Computed values

α-quartz SiO2 [#154], Ge-K pair (Ge_Si–K_i), charge +1 / r²SCAN / Bader atomic charge at a single O site (distance to defect centre: 1.6 Å) -1.47 e / Bader atomic charge at a single O site (distance to defect centre: 1.8 Å) -1.46 e / Bader atomic charge at a single O site (distance to defect centre: 2.1 Å) -1.45 e / Bader atomic charge at a single Si site (distance to defect centre: 2.7 Å) 3.25 e / Bader atomic charge at a single O site (distance to defect centre: 3.1 Å) -1.64 e / mean net Bader charge of 2 oxygen atoms located 3.2 Å from the center of the defect (algebraically lower of 2 site types there) -1.64 e
bare (-111) surface of monoclinic ZrO2, O atom (in C2H3O2; bonded to C, and to Zr of the surface; one of 2 alike) of reacted acetic acid (split into C2H3O2 (on Zr) and H (on O)), coverage 0.75 per nm² / r²SCAN on r²SCAN+rVV10 geometries (remark: other products may be lower) / ground-state Bader charge of O -1.28 e / net Bader charge of the core-ionized oxygen atom, core-hole charge included -0.75 e / gain in QTAIM electron population of the adsorbate due to the core hole (exaggerates the charge transfer) 0.20
hydroxyl-terminated α-Al2O3(0001) at a bridging OH coverage of 15.3 nm⁻², surface O atom (bonded to H and 2 Al, and to B of the adsorbate; donating 2 H bonds to O; 0.1 Å above the adsorbate-free surface's top heavy atom) beside intact adsorbed BH3, coverage 0.73 per nm² / r²SCAN on r²SCAN+rVV10 geometries / ground-state Bader charge of O -1.53 e / net Bader charge of the core-ionized oxygen atom, core-hole charge included -0.96 e
monoclinic HfO2, In-vacancy pair (In_Hf–V_O), charge +1, on the O site with 3 Hf at 2.04 to 2.14 Å / r²SCAN / Bader atomic charge at a single O site (distance to defect centre: 2.1 Å) -1.28 e / Bader atomic charge at a single O site (distance to defect centre: 2.2 Å) -1.28 e / Bader atomic charge at a single O site (distance to defect centre: 2.3 Å) -1.32 e / Bader atomic charge at a single O site (distance to defect centre: 2.4 Å) -1.33 e / Bader atomic charge at a single Hf site (distance to defect centre: 2.8 Å) 2.61 e / Bader atomic charge at a single O site (distance to defect centre: 2.9 Å) -1.31 e
a-InGaZnO4 (6.9 OH/nm²), O atom (bonded to H and C; accepting an H bond from O, donating an H bond to O) of intact adsorbed HCOOH, coverage 0.86 per nm² / r²SCAN on r²SCAN+rVV10 geometries (remark: one small patch, and a learned potential made the glass; the surface is metastable, as it has a lower form) / ground-state Bader charge of O -1.24 e / net Bader charge of the core-ionized oxygen atom, core-hole charge included -0.71 e / gain in QTAIM electron population of the adsorbate due to the core hole (exaggerates the charge transfer) 0.24
hydroxylated w-ZnO(0001) with a bridging OH coverage of 5.6 nm⁻², surface O atom (bonded to H and 2 Zn; accepting an H bond from O; 0.2 Å above the adsorbate-free surface's top heavy atom) beside the adsorbed product of the step O-InMe2* + H2O → O-InMe(OH)* + CH4 (earlier: InMe3 binds at O-H and loses Me as CH4), coverage 0.92 per nm² / r²SCAN on r²SCAN+rVV10 geometries (remark: the slab has an unscreened polarization field; the product may have lower forms) / ground-state Bader charge of O -1.26 e / net Bader charge of the core-ionized oxygen atom, core-hole charge included -0.82 e